Calculated properties

Compound  Space group  System  Method  Remark  Result
TiC (titanium carbide)  Fm-3m  I bound to the Ti vacancy  r2SCAN meta-GGA  not checked against measurements; the small cell strains the interstitial, raising its energy; the lone vacancy reconstructs, with host C displaced off the lattice sites  log₁₀ cv for 50% I trapping at 100 °C (cv in vacancies per host atom) -78.9; log₁₀ cv for 50% I trapping at 400 °C (cv in vacancies per host atom) -43.1; log₁₀ cv for 50% I trapping at 800 °C (cv in vacancies per host atom) -26.6
Si on As's site with added H near the interface of Al2O3 on As-terminated In0.5Ga0.5As(001)  -  3.8 Å into the In0.5Ga0.5As from interface 1, the upper As-terminated (001) face of In0.5Ga0.5As against Al2O3  HISS  one site in one model; not checked against measurements  energy change upon passivation, with atoms supplied by or released as H2 molecules and the Fermi energy at the center of the In0.5Ga0.5As bandgap (negative when exothermic) -0.15 eV
reaction Mo(cyclo[C(CHCH3)CHCHCHCHCH])(PhEt)* → Mo(PhEt)* + cyclo[C(CHCH3)CHCHCHCHCH]* on Mo(111)  -  PhEt: ethylbenzene  harmonic transition-state theory on rev-vdW-DF2  this method missed its lab check on barriers; an adsorbate's ring lies on the surface, and has nearly left its metal; the barrier may be too low, as DFT didn't follow the whole path  log10 of the forward rate constant in s⁻¹ at 200 °C 7.7; log10 of the forward rate constant in s⁻¹ at 300 °C 8.6; log10 of the forward rate constant in s⁻¹ at 400 °C 9.2
monoclinic gallium oxide  -  beryllium–lithium defect pair (Be(Ga)–Li(i)), charge 0, on the Ga site with 4 O at 1.84 to 1.87 Å, atom: Li with 4 O at 1.79 to 1.94 Å, 1 Ga at 2.26 Å and 1 Be at 2.27 Å, part of the defect  HSE06 ΔSCF on r2SCAN geometries  such values missed their lab check, which had only other elements  ΔEB(Li 1s) relative to Li_Ga (q = -2) 1.31 eV